PBE run on (001) ReSTe surface (F-43m), film 10.2 angstroms in thickness finished: average nearest-neighbor distance = 2.475 Å, film thickness (nucleus to nucleus) = 8.263 Å, shortest interatomic contact = 2.288 Å
PBEsol run on (11-20) Li4MgHg2Ge surface (R3m), film 4.6 angstroms in thickness finished: surface formation energy = 0.67 J m⁻²
PBE+D3 run on Mg4CdCuO6 (P2/m), neutral O vacancy (site 3 of 4), 24-atom cell (remark: doubtful: the moment doesn't fit the electron count, so bands are partly filled on this k-mesh) finished: total magnetic moment per cell = 0.563 Bohr magnetons, maximum local spin moment = 0.276 Bohr magnetons
r2SCAN+rVV10 run on Pb3S2Se (I4/mmm), Bi substituting for Se, 1 in 5 (remark: doubtful) finished: energy of substitution = 2.56 eV
HSE06@PBE run on coccinite (mercuric iodide), 2D slab, number of layers: 2 finished: computed E_g^dir = 2.428 eV; vs measured: bulk HgI2 (tetragonal, P42/nmc): band gap = 2.13 eV (300 K, direct)
revPBE run on VPtSi (F-43m) finished: density of states N(E) averaged over approximately E_F ± 0.2 eV = 0.764 states/eV per atom, spin polarisation near the Fermi level = 97.85 %, maximum local spin moment = 0.992 Bohr magnetons
LDA run on ordered Ge1.5Si1.5C (P3m1), neutral germanium vacancy (V_Ge) (next to 1 C), 32 atoms per supercell, pure elements as reference (remark: doubtful: it includes the strain energy of another functional's geometry) finished: defect formation energy = -0.16 eV
r2SCAN+D3(BJ)-ATM run on (11-20) ordered Cd0.5Zn0.5Se surface (P3m1), film 8.2 angstroms in thickness (remark: doubtful: it includes the strain energy of another functional's geometry) finished: surface formation energy = 0.39 J m⁻²
LDA run on HfPtS2Se2 (Pm), neutral sulfur-on-selenium antisite defect (S_Se) (next to 1 Hf and 2 Pt), 24 atoms per supercell, pure elements as reference (remark: doubtful: it includes the strain energy of another functional's geometry) finished: defect formation energy = -0.30 eV
SevenNet-0 (machine-learned potential) run on (110) PdNi3 surface (Pmmm), film 6.2 angstroms in thickness finished: surface formation energy = 1.38 J m⁻²
rVV10 run on Fe3Co, (010)-cut slab, ~8 Å slab cut parallel to the {110} planes of the cubic parent structure finished: E_vac − E_F = 5.07 eV
PBE run on BaTiO3 (Cmm2), V substituting for Ti, under +3% of biaxial strain in the (110) plane, 1 in 6 (remark: doubtful) finished: maximum local spin moment = 0.840 Bohr magnetons
PBE+U run on (010) ordered Zr0.5Ti0.5O2 surface (P21/m), film 5.8 angstroms in thickness (remark: doubtful: it includes the strain energy of another functional's geometry) finished: surface formation energy = 0.38 J m⁻²
r2SCAN run on (001) epsilon-iron monosilicide surface (P213), film 20.0 angstroms in thickness (remark: doubtful) finished: surface formation energy = 2.72 J m⁻²
PBE+D4 run on Bi3SbTe6 (Cm), 2D slab, number of layers: 2 finished: energy of cleavage = 0.46 J m⁻²
PET-OMAD-S (machine-learned potential) run on B20 RuGe (P213) finished: formation enthalpy = -0.33 eV atom⁻¹